DFT results

hybrid DFT (HSE06) run on CaGeO₃ perovskite (Pnma) finished: calculated Eg = 3.92 eV